Simulation summary

Crystal & Symmetry & System & Functional & Result \\
\hline
Bi2 Na1 Rb1 S4 & C2 & - & PBEsol & min. optical phonon freq. at Γ (imag. as negative) 44.17 cm^-1 \\
Ir1 Rb1 S2 & R-3m & - & PBEsol & min. optical phonon freq. at Γ (imag. as negative) 79.30 cm^-1; isotropic average of the lattice thermal conductivity tensor at 300 K 11.12 W/m·K; κ_lat ⊥ c at 300 K 14.97 W/m·K; c-axis component of the lattice thermal conductivity tensor at 300 K 3.429 W/m·K; average lattice thermal conductivity of the isotopically pure crystal at 300 K 11.38 W/m·K \\
Ag1 Lu1 S1 Se1 & R-3m & +1.5% biaxial strain in the (11-20) plane & r2SCAN & min. optical phonon freq. at Γ (imag. as negative) 44.16 cm^-1; mean electronic dielectric constant ε∞ 7.577; directionally averaged long-wavelength refractive index 2.753 \\
2H-stannic sulfide & P-3m1 & +1.6% biaxial strain in the (10-10) plane, other dimensions held & BEEF-vdW & min. optical phonon freq. at Γ (imag. as negative) 180.1 cm^-1 \\